{"formula": "O on N's site with added H near the interface of Si3N4 on the polar faces of GaN", "case": "1.4 Å into the GaN from interface 1, the Ga face, (0001), of GaN against Si3N4", "xc": "r2SCAN meta-GGA", "remark": "one site in one model; not checked against measurements", "H trapping energy relative to the H interstitial 4.9 Å into GaN (positive = bound), EF = EC of GaN [eV]": 1.34}